First-principles data

With DFT-r2SCAN, we obtain for LaEuHf2N4 in R-3m a ρ_calc of 10.44 g/cm³, an energy relative to competing phases of 3 meV per atom, a cohesive energy of 6.52 eV per atom and a density of states at the Fermi energy of 0.44 per eV per atom.

With DFT-r2SCAN, we obtain for NaMnAlAs2 in P-4m2 a formation energy per atom of -0.57 eV per atom.

With DFT-r2SCAN, we obtain for NaRuWO6 in F-43m a formation energy per atom of -1.77 eV per atom.

With DFT-PBEsol, we obtain for YScPdCu in P4/nmm a ρ_calc of 6.75 g/cm³ and a density of states at the Fermi energy of 0.76 per eV per atom.

Calculations on CsLiMn2P2 in P4/nmm with r2SCAN+rVV10 yield a formation energy per atom of -0.71 eV per atom.

With r2SCAN+rVV10, we obtain for CsKAgSb in Pnma an average volume per atom of 36.8 Å³/atom.

Calculations on hexagonal Ho2O3 with DFT-r2SCAN yield a formation energy per atom of -3.88 eV per atom. When Ho2O3 (C-type, Ia-3) is measured, the formation enthalpy is -1880.7 kJ/mol (298 K).

With r2SCAN+rVV10, we obtain for cubic BaBiO3 in Fm-3m a magnetic moment of 0.00 μ_B/atom.

Calculations on LiFePdF6 in P312 with r2SCAN+U yield an average volume per atom of 11.9 Å³/atom.

Calculations on MnH2F4 in Fdd2 with r2SCAN+U+rVV10 yield a ρ_calc of 3.13 g/cm³ and an energy relative to competing phases of 19 meV per atom.

With DFT-r2SCAN, we obtain for RbNa2BO3 in Pmmn a computed Eg of 3.55 eV.

With derived from the RPA on formation and cohesion (on PBEsol's orbitals), we obtain for Li2NiCu3Ge2 in P4/nmm a formation energy per lithium atom in the random phase approximation of -0.93 eV.

Calculations on TaVMn in Imma with DFT-PBE yield a ρ_calc of 11.21 g/cm³, an energy relative to competing phases of 12 meV per atom, a cohesive energy of 6.04 eV per atom and a density of states at the Fermi energy of 0.72 per eV per atom.

Calculations on Mo3Be8Al in R3m with DFT-r2SCAN yield a shear modulus of elasticity of 126 GPa and a Young's modulus of 307 GPa.

Calculations on ZnMnCrO4 in P43 with a study of an altermagnet's splitting in HSE06 (with r2SCAN's k-mesh correction) (remark: from a coarse k-mesh) yield a HSE06-calculated average altermagnetic (AM) splitting of opposite-spin bands of 0.048 eV.

With r2SCAN+rVV10, we obtain for Na2LaIO6 in R-3 an incompressibility of 100 GPa.

Calculations on AlPO4 in C2 with DFT-r2SCAN yield a formation energy per atom of -2.83 eV per atom. Measurements on AlPO4 (hexagonal, P3121) find a formation enthalpy of -1733 kJ/mol, or -2.9936 eV/atom (298 K).

With DFT-PBEsol, we obtain for AgBiTe2 in P3m1 a ρ_calc of 7.76 g/cm³. Experiment gives AgBiTe2 (room-temperature phase, hexagonal) a density of 8.3 g/cm³ (298 K, not thermodynamically stable, X-ray).

Calculations on NaEuHf2O6 in Cmmm with DFT-PBEsol yield a Hubbard-I promotion energy of an f electron into empty conduction states of 8.9 eV.

With DFT-r2SCAN, we obtain for TiB2 in Cmmm a ρ_calc of 4.55 g/cm³, an energy relative to competing phases of 21 meV per atom, a cohesive energy of 6.78 eV per atom and a density of states at the Fermi energy of 0.06 per eV per atom. As measured, TiB2 (P6/mmm) has a cohesive energy of 1860 kJ/mol. As measured, TiB2 (hexagonal, P6/mmm) has a density of 4.52 g/cm³ (theoretical density).

Calculations on vacancy-ordered double perovskite Cs2TeI6 with r2SCAN+rVV10 yield a ρ_calc of 4.81 g/cm³, an energy relative to competing phases of -81 meV per atom and a cohesive energy of 2.37 eV per atom. Experimentally, it has a density of 4.7 g/cm³ (cubic).

With DFT-r2SCAN, we obtain for Cs2Cu2PdO4 in P21/m a computed smallest direct band-gap energy Eg,dir of 1.11 eV.

With HSEsol, we obtain for Cs3BiO3 in P213 a computed smallest direct band-gap energy Eg,dir of 4.28 eV, a computed Eg^SOC of 4.18 eV, a ρ_calc of 5.70 g/cm³ and an energy relative to competing phases of -103 meV per atom.

Calculations on Na4PdAuH4 in P4/mmm with DFT-r2SCAN yield a ρ_calc of 4.43 g/cm³, an energy relative to competing phases of 44 meV per atom, a cohesive energy of 2.39 eV per atom and a density of states at the Fermi energy of 0.12 per eV per atom.